## tetragonal intermetallic CaRhSn in P4/nmm
MACE-MPA-0 (machine-learned potential) results
bulk modulus: 43 GPa

## orthorhombic zirconium indium antimonide ZrInSb2 in Amm2
PBEsol results
bulk modulus: 80 GPa

## tetragonal cadmium lead arsenide CdPbAs2 in P-4m2
PET-OMAD-S (machine-learned potential) results
bulk modulus: 47 GPa

## ZrTaNbSi6 in P2
PET-OMAD-S (machine-learned potential) results
bulk modulus: 153 GPa

## rhombohedral Al7As3NP3 in R3m
PET-OMat-S+D3(BJ) (machine-learned potential) results
bulk modulus: 85 GPa

## monoclinic AsBa4BiHg2Sb2 in Pm
HSE06 results
bulk modulus: 29 GPa

## trigonal Ge2SSeTe2 in P3m1
r2SCAN+rVV10 results
bulk modulus: 26 GPa

## orthorhombic Al4As3P in Amm2
GFN1-xTB (tight binding) results
bulk modulus: 69 GPa

## monoclinic PS2ScSe2 in C2
LDA results
bulk modulus: 33 GPa

## rhombohedral sodium strontium lead iodide Na2SrPbI6 in R3
PET-OMat-S (machine-learned potential) results
bulk modulus: 14 GPa

## rhombohedral beryllium zinc sulfide BeZn4S5 in R3m
PBEsol results
bulk modulus: 82 GPa

## L12 Co3Pt
AM05 results
bulk modulus: 237 GPa